LDA predicts that CdCl2-type NiI$_2$ (No. 166) (remark: not the ground state) has a lowest ω$_{opt}$(Γ) (< 0 if imaginary) of 78.30 cm^-1.

rev-vdW-DF2 predicts that ZrPtSe$_4$ (No. 10) has a lowest ω$_{opt}$(Γ) (< 0 if imaginary) of -113.2 cm^-1.

GFN1-xTB (tight binding) predicts that C (Fmmm) (+1.5% shear strain between [010] and [001]) has a lowest ω$_{opt}$(Γ) (< 0 if imaginary) of 764.8 cm^-1.

MACE-MPA-0 (machine-learned potential) gives LiBiO3 (R3c) a lowest ω$_{opt}$(Γ) (< 0 if imaginary) of 114.5 cm^-1.

SevenNet-0 (machine-learned potential) predicts that TaNb$_2$P$_3$ (No. 164) has a lowest ω$_{opt}$(Γ) (< 0 if imaginary) of 47.35 cm^-1.

SevenNet-l3i5+D3(BJ) (machine-learned potential) predicts that Pb$_2$SiGeO$_8$ (No. 6) has a lowest ω$_{opt}$(Γ) (< 0 if imaginary) of 77.29 cm^-1.

PET-OMat-S (machine-learned potential) gives VNiAg (Imm2) a lowest ω$_{opt}$(Γ) (< 0 if imaginary) of 145.7 cm^-1.

PET-OMat-S (machine-learned potential) gives tetragonal SrC$_2$ (No. 139) (under uniaxial strain of +3% in the [001] direction, other dimensions fixed) a lowest ω$_{opt}$(Γ) (< 0 if imaginary) of 175.9 cm^-1.

PET-MAD-S 1.6+D3(BJ) (machine-learned potential) predicts that TlLuO$_2$ (No. 166) has a lowest ω$_{opt}$(Γ) (< 0 if imaginary) of 20.12 cm^-1.

PBE predicts that rutile HfO2 (P42/mnm) has a lowest ω$_{opt}$(Γ) (< 0 if imaginary) of 94.03 cm^-1 and an average high-frequency dielectric constant of 4.644. Measurements on HfO2 (phase not stated) find an electronic permittivity of 4 (refractive index squared).

PET-OMAD-S (machine-learned potential) predicts that KMgAs (No. 129) (ε$_{biax}$ = -3% in the (100) plane) has a lowest ω$_{opt}$(Γ) (< 0 if imaginary) of 103.3 cm^-1.

PET-OMat-S (machine-learned potential) predicts that BaPtBi (No. 198) has a lowest ω$_{opt}$(Γ) (< 0 if imaginary) of 28.12 cm^-1.

PBE gives TiSn$_3$O$_8$ (No. 71) a lowest ω$_{opt}$(Γ) (< 0 if imaginary) of 98.91 cm^-1 and an average high-frequency dielectric constant of 5.232.

PBE+D3(BJ) gives IrSe$_2$ (No. 164) ((0001)-plane biaxial strain: +2.4%, cell clamped out of plane) a lowest ω$_{opt}$(Γ) (< 0 if imaginary) of 146.9 cm^-1.

MACE-MPA-0 (machine-learned potential) predicts that Pb2CaTa3O9 (P4/mmm) has a lowest ω$_{opt}$(Γ) (< 0 if imaginary) of -86.84 cm^-1.

MACE-MPA-0+D3(BJ) (machine-learned potential) gives lonsdaleite Ge (ε$_{biax}$ = -0.8% in the (10-10) plane) a lowest ω$_{opt}$(Γ) (< 0 if imaginary) of 72.00 cm^-1.

PBE predicts that Al$_4$P$_3$As (No. 8) (ε$_{biax}$ = +3.6% in the (001) plane) has a lowest ω$_{opt}$(Γ) (< 0 if imaginary) of 98.76 cm^-1, an average high-frequency dielectric constant of 8.714 and a directionally averaged long-wavelength refractive index of 2.952.

PBE predicts that Si$_2$CGe (No. 115) (ε$_{biax}$ = +2% in the (001) plane) has a lowest ω$_{opt}$(Γ) (< 0 if imaginary) of 149.6 cm^-1.

PBEsol predicts that MgZn3S2Se2 (P3m1) has a lowest ω$_{opt}$(Γ) (< 0 if imaginary) of 43.35 cm^-1.

SevenNet-l3i5+D3(BJ) (machine-learned potential) gives SnPtS$_4$ (No. 10) a lowest ω$_{opt}$(Γ) (< 0 if imaginary) of 81.12 cm^-1.

MACE-MPA-0 (machine-learned potential) gives MgNb2O6 (Cmmm) a lowest ω$_{opt}$(Γ) (< 0 if imaginary) of -122.8 cm^-1.

MACE-MPA-0 (machine-learned potential) gives Fe$_5$Co$_2$Ni$_3$ (No. 123) a lowest ω$_{opt}$(Γ) (< 0 if imaginary) of 58.43 cm^-1.

PBE gives SiZrO$_4$ (No. 119) (ε$_{biax}$ = -3.6% in the (001) plane) a lowest ω$_{opt}$(Γ) (< 0 if imaginary) of 168.8 cm^-1.

PBE predicts that SiGe$_3$ (No. 115) has a lowest ω$_{opt}$(Γ) (< 0 if imaginary) of 84.67 cm^-1.